mBJ run on HgCdZn2Te4 in P-4m2 finished: effective mass of electrons = 0.13 mₑ
PBEsol run on NbTaLi2O6 in P1, No. 1 (remark: doubtful) finished: effective mass of electrons = 3.20 mₑ